Ag3CrO6 in Cmc21, #36 / r2SCAN meta-GGA / bulk modulus K: 51 GPa